Simulation summary

reconstructed variant of F-bearing amorphous SiO$_{2}$, one impact of a neutral 25 eV Kr atom, normal incidence, aimed 0.1 Å from the highest Si atom, on a line passing 0.89 Å from an F 0.8 Å above the top and 0.10 Å from an Si 0.4 Å below the top, slab at 0 K, depths below the host's highest atom, negative above it by r²SCAN molecular dynamics (remark: the total energy wasn't well conserved; one trajectory, not a mean; a learned potential made the glass) → potential energy gained by the system at time 1.3 fs -0.01 eV, potential energy gained by the system at time 9.8 fs 0.11 eV, potential energy gained by the system at time 18.5 fs 1.38 eV, potential energy gained by the system at time 27.7 fs 4.76 eV, potential energy gained by the system at time 39.6 fs 5.55 eV, potential energy gained by the system at time 50.5 fs 11.05 eV
amorphous Al$_{2}$O$_{3}$ with no surface termination, one impact of a neutral 25 eV Ar atom, perpendicular impact on a slab at 0 K, lateral offsets of 0.83 Å from O lying 1.5 Å below the uppermost host atom and 1.21 Å from Al lying 1.9 Å below it, depth negative above that atom by r²SCAN molecular dynamics (remark: one trajectory, not a mean; a learned potential made the glass) → potential energy gained by the system at time 1.2 fs -0.02 eV, potential energy gained by the system at time 7.1 fs 0.20 eV, potential energy gained by the system at time 13.1 fs 2.04 eV, potential energy gained by the system at time 19.7 fs 7.81 eV, potential energy gained by the system at time 21.2 fs 8.65 eV, potential energy gained by the system at time 30.4 fs 11.05 eV
(100) surface of silicon, initially bare with p(2×2) buckled dimers, after addition of 13.5 fluorine atoms per square nanometer, one impact of a neutral 25 eV Ne atom, perpendicular incidence, aimed 0.1 Å off the highest Si atom, path 1.30 Å from F (0.8 Å above the top) and 1.50 Å from F (0.6 Å above the top), substrate at 0 K, depths from the host's highest atom, positive downward, negative above by r²SCAN molecular dynamics (remark: one trajectory, not a mean) → potential energy gained by the system at time 0.8 fs 0.00 eV, potential energy gained by the system at time 5 fs 0.20 eV, potential energy gained by the system at time 9.3 fs 2.28 eV, potential energy gained by the system at time 14.1 fs 10.50 eV, potential energy gained by the system at time 17.6 fs 15.31 eV, potential energy gained by the system at time 24.9 fs 9.03 eV
initially bare amorphous HfO$_{2}$, with O replaced by 2 Cl at 5.0 per nm², recoil ejection of HfCl3 from the surface, 2.429 eV kick of the HfCl$_{3}$ group as a whole away from the surface along its normal, attached through 1 Hf-O and 2 Hf-Cl bonds, Hf 1.94 Å below the topmost atom, 1.19 nm² cell at 0 K, one trajectory by r²SCAN molecular dynamics (remark: may be off, as the trajectory didn't conserve energy well; a learned potential made the glass) → potential energy gained by the system at time 41.04 fs 0.51 eV, potential energy gained by the system at time 92.04 fs 0.89 eV, potential energy gained by the system at time 152.04 fs 1.40 eV, potential energy gained by the system at time 239.04 fs 1.56 eV, potential energy gained by the system at time 356.03 fs 1.65 eV, potential energy gained by the system at time 500.03 fs 1.64 eV
Mo(110) with 0.5 ML O in threefold hollows, (2×1), one impact of a neutral 25 eV Xe atom, incident along the normal, on a line that passes 0.97 Å from Mo 0.1 Å below the top and 1.70 Å from Mo at the top, slab at 0 K, depths below the host's highest atom, negative above it by r²SCAN molecular dynamics (remark: one trajectory, not a mean) → potential energy gained by the system at time 454.1 fs 7.86 eV, potential energy gained by the system at time 580.1 fs 5.83 eV
bare (010) surface of β-Ga$_{2}$O$_{3}$ in a reconstructed form, recoil ejection of O from the surface, cell 1.37 nm², 0 K, highest O in the slab (2 O-Ga bonds to the surface) recoiling with 9.37 eV at 25° from the outward normal, azimuth random and open, single trajectory by r²SCAN molecular dynamics → potential energy gained by the system at time 6.11 fs 1.58 eV, potential energy gained by the system at time 11.99 fs 3.25 eV, potential energy gained by the system at time 18.6 fs 4.29 eV, potential energy gained by the system at time 28.5 fs 5.19 eV, potential energy gained by the system at time 39.74 fs 5.85 eV, potential energy gained by the system at time 53.99 fs 6.40 eV
monolayer MoS$_{2}$, one impact of a neutral 25 eV Ne atom, 0° incidence, targeted 0.1 Å from the highest Mo, straight-line path 1.77 Å from one top-layer S atom and 1.80 Å from another, 0 K slab, z positive into the surface from the host's highest atom by r²SCAN molecular dynamics (remark: one trajectory, not a mean) → potential energy gained by the system at time 32.2 fs 8.69 eV, potential energy gained by the system at time 40.3 fs 9.69 eV, potential energy gained by the system at time 47.9 fs 10.74 eV, potential energy gained by the system at time 55.2 fs 11.14 eV, potential energy gained by the system at time 98.4 fs 11.07 eV, potential energy gained by the system at time 685.4 fs 7.53 eV
monolayer WSe$_{2}$, one impact of a neutral 5 eV H atom, incidence angle 0°, b = 0.51 Å from the topmost Se and b = 1.48 Å from W 1.7 Å below the top, T$_{slab}$ = 0 K, depth below the uppermost host atom, negative above by r²SCAN molecular dynamics (remark: one trajectory, not a mean) → potential energy gained by the system at time 11.4 fs -0.04 eV, potential energy gained by the system at time 13.5 fs -0.12 eV, potential energy gained by the system at time 17.6 fs 0.02 eV, potential energy gained by the system at time 21.7 fs -0.06 eV, potential energy gained by the system at time 25.8 fs -0.01 eV, potential energy gained by the system at time 29.9 fs 0.04 eV
initially bare Al(100), then modified (added Cl: 3.1 per nm²), recoil ejection of AlCl from the surface, kick along the outward normal to the group fragment of 1 Al and 1 Cl as a whole with ligands that it shared with its neighbours, which has 6 Al-Al and 1 Cl-Al bonds to the surface and whose Al lies 3.98 Å below the highest atom, 1.27 nm² cell at 0 K, one trajectory after a recoil of 4.351 eV by r²SCAN molecular dynamics → potential energy gained by the system at time 159.24 fs 3.21 eV, potential energy gained by the system at time 202.1 fs 2.80 eV, potential energy gained by the system at time 252.74 fs 3.03 eV, potential energy gained by the system at time 307.28 fs 3.13 eV, potential energy gained by the system at time 357.93 fs 2.85 eV
bare (0001) surface of β-Si$_{3}$N$_{4}$ in a reconstructed form, one impact of a neutral 50 eV Ar atom, at 75° polar incidence onto a 0 K slab, trajectory passing 1.55 Å from N 0.5 Å below the top and 1.64 Å from Si 0.9 Å below the top, depths measured from the host's highest atom, positive downward, negative above by r²SCAN molecular dynamics (remark: one trajectory, not a mean) → potential energy gained by the system at time 25.9 fs -0.02 eV, potential energy gained by the system at time 30.1 fs -0.02 eV, potential energy gained by the system at time 52 fs 5.07 eV, potential energy gained by the system at time 74 fs 6.20 eV, potential energy gained by the system at time 97.4 fs 5.61 eV, potential energy gained by the system at time 125.3 fs 3.94 eV
MgO(100) with 2 F substituted for each O at 5.7 per nm², from the bare surface, recoil ejection of MgF from the surface, 16.85 eV recoil along the outward surface normal applied to MgF as a unit, bridging ligands included, 1 Mg-O, 3 Mg-F and 2 F-Mg surface bonds, Mg 0.16 Å beneath the topmost atom, 1.41 nm² supercell, T = 0 K, single MD trajectory by r²SCAN molecular dynamics → potential energy gained by the system at time 50.87 fs 7.85 eV, potential energy gained by the system at time 61.46 fs 8.74 eV, potential energy gained by the system at time 73.65 fs 9.50 eV, potential energy gained by the system at time 89.45 fs 9.90 eV, potential energy gained by the system at time 108.72 fs 10.67 eV, potential energy gained by the system at time 131.62 fs 11.61 eV
clean Ru(0001), one impact of a neutral 5 eV H atom, normal incidence, impact parameters 0.77 Å to top-layer Ru and 1.30 Å to Ru at depth 2.0 Å, slab at 0 K, depth measured from the topmost host atom, positive inward by r²SCAN molecular dynamics (remark: one trajectory, not a mean; leaves out the loss to the electrons, which may be larger) → potential energy gained by the system at time 0.3 fs -0.47 eV, potential energy gained by the system at time 2.1 fs -1.69 eV, potential energy gained by the system at time 3.8 fs -2.57 eV, potential energy gained by the system at time 6 fs 2.08 eV, potential energy gained by the system at time 8.1 fs -2.20 eV, potential energy gained by the system at time 9.8 fs -1.57 eV
clean Rh(111), recoil ejection of Rh from the surface, 7.48 eV of kinetic energy imparted along the outward normal to the outermost Rh, bound to the surface by 9 Rh–Rh bonds, 0.75 nm² supercell at 0 K, one MD run by r²SCAN molecular dynamics → potential energy gained by the system at time 145.73 fs 6.43 eV, potential energy gained by the system at time 187.73 fs 6.60 eV, potential energy gained by the system at time 241.73 fs 6.89 eV
bare Ge(100)-p(2×2) surface with asymmetric dimers, one impact of a neutral 50 eV Ar atom, normal incidence, b = 0.78 Å and 1.28 Å to Ge atoms at 3.0 Å and 4.4 Å below the top respectively, T$_{s}$ = 0 K, depth counted from the highest atom of the host, positive below by r²SCAN molecular dynamics (remark: one trajectory, not a mean) → potential energy gained by the system at time 0.8 fs -0.03 eV, potential energy gained by the system at time 5 fs -0.01 eV, potential energy gained by the system at time 9.2 fs 0.15 eV, potential energy gained by the system at time 13.4 fs 0.73 eV, potential energy gained by the system at time 17.6 fs 2.51 eV, potential energy gained by the system at time 22 fs 6.86 eV
reconstructed amorphous InGaZnO$_{4}$ with OH, then OH replaced by F at 1.7 per nm², recoil ejection of F from the surface, 1.16 nm² slab at 0 K, F launched at 5.819 eV along the outward normal from 0.55 Å below the top atom, 1 bond to substrate In, single run by r²SCAN molecular dynamics (remark: the fragment may still share charge with the slab where its flight was stopped; a learned potential made the glass) → potential energy gained by the system at time 7.16 fs 0.72 eV, potential energy gained by the system at time 15.04 fs 1.79 eV, potential energy gained by the system at time 22.36 fs 2.52 eV, potential energy gained by the system at time 32.86 fs 3.24 eV, potential energy gained by the system at time 43.36 fs 3.67 eV, potential energy gained by the system at time 55.36 fs 3.89 eV
clean W(100), one impact of a neutral 25 eV He atom, incidence along the surface normal, impact parameters of 1.86 Å and 1.99 Å with respect to two first-layer W atoms, surface temperature 0 K, depth counted downward from the top host atom by r²SCAN molecular dynamics (remark: one trajectory, not a mean) → potential energy gained by the system at time 12.4 fs 13.19 eV, potential energy gained by the system at time 14.9 fs 7.34 eV, potential energy gained by the system at time 28.4 fs 22.43 eV, potential energy gained by the system at time 50.9 fs 9.43 eV, potential energy gained by the system at time 125.9 fs 14.51 eV, potential energy gained by the system at time 276.3 fs 13.30 eV
TiN (100) (bare starting surface, added hydrogen coverage 5.6 nm⁻²), recoil ejection of TiH from the surface, 8.847 eV kick of the TiH group as a whole away from the surface along its normal, attached through 4 Ti-N and 1 Ti-H bonds, Ti 2.19 Å below the topmost atom, 0.71 nm² cell at 0 K, one trajectory by r²SCAN molecular dynamics → potential energy gained by the system at time 102.74 fs 7.12 eV, potential energy gained by the system at time 131.24 fs 7.30 eV
initially bare cubic TaN(100), then modified (added Cl: 2.6 per nm²), recoil ejection of Cl from the surface, T = 0 K, cell area A = 0.77 nm², E$_{recoil}$ = 4.657 eV, outward and ⊥ surface, outermost Cl bound to 1 surface Ta, single trajectory by r²SCAN molecular dynamics (remark: the fragment may still share charge with the slab where its flight was stopped) → potential energy gained by the system at time 10.4 fs 0.75 eV, potential energy gained by the system at time 22.91 fs 1.82 eV, potential energy gained by the system at time 37.71 fs 2.61 eV, potential energy gained by the system at time 51.62 fs 3.05 eV, potential energy gained by the system at time 71.27 fs 3.34 eV
rearranged form of bare monoclinic ZrO2(001), recoil ejection of O from the surface, kick along the outward normal to the O atom, which has 3 O-Zr bonds to the surface and lies 1.62 Å below the highest atom, 1.07 nm² cell at 0 K, one trajectory after a recoil of 12.44 eV by r²SCAN molecular dynamics → potential energy gained by the system at time 4.45 fs 0.77 eV, potential energy gained by the system at time 9.11 fs 2.13 eV, potential energy gained by the system at time 13.29 fs 3.67 eV, potential energy gained by the system at time 19.02 fs 5.88 eV, potential energy gained by the system at time 25.66 fs 7.02 eV, potential energy gained by the system at time 31.9 fs 7.84 eV
bare Cu(111), one impact of a neutral 25 eV Kr atom, incident along the normal, aimed at a point 0.1 Å from the highest Cu atom, on a line that passes 0.10 Å from Cu at the top and 1.36 Å from Cu 2.1 Å below the top, slab at 0 K, depths below the host's highest atom, negative above it by r²SCAN molecular dynamics (remark: one trajectory, not a mean) → potential energy gained by the system at time 78 fs 10.94 eV, potential energy gained by the system at time 121.3 fs 15.08 eV, potential energy gained by the system at time 206.9 fs 11.39 eV, potential energy gained by the system at time 331.8 fs 5.47 eV, potential energy gained by the system at time 459 fs 6.50 eV, potential energy gained by the system at time 542.7 fs 5.81 eV
F,H-passivated AlN(10$\bar{1}$0) (1 F per outermost Al, 1 H per outermost N), recoil ejection of Al from the surface, single recoil event of 23.61 eV, Al knocked outward at 0° to the surface normal, starting 2.45 Å below the highest atom, 4 Al-N bonds to the substrate, 0.93 nm² supercell at 0 K by r²SCAN molecular dynamics → potential energy gained by the system at time 91.17 fs 16.38 eV
GaN(10$\bar{1}$0):NH$_{2}$,H (NH$_{2}$ on each top Ga, H on each top N), recoil ejection of Ga(NH2) from the surface, Ga(NH$_{2}$) with 3 Ga-N bonds to the surface given 12.65 eV of translational energy straight out along the normal, its Ga starting 2.47 Å under the highest atom, single run in a 0.99 nm² cell at 0 K by r²SCAN molecular dynamics (remark: may be off, as the trajectory didn't conserve energy well) → potential energy gained by the system at time 10.3 fs 1.38 eV, potential energy gained by the system at time 20.8 fs 3.72 eV, potential energy gained by the system at time 32.8 fs 6.12 eV, potential energy gained by the system at time 47.8 fs 7.62 eV, potential energy gained by the system at time 68.8 fs 8.92 eV, potential energy gained by the system at time 97.3 fs 8.75 eV